Computed values

When Si(OEt)4 adsorbed on hydroxylated monoclinic ZrO2(-111), with 4.5 bridging OH per nm² (0.75 intact molecules per nm²) is calculated with r²SCAN+rVV10 (remark: a bond of the surface opens), the shortest adsorbate–surface O–Zr distance is 2.30 Å, the shortest adsorbate–surface Si–O distance is 1.74 Å, the minimum H-bond length, surface O-H···O (H···acceptor distance) is 1.96 Å, the largest Si-O bond length change upon adsorption is 0.156 Å and the largest C-O bond length change upon adsorption is 0.022 Å.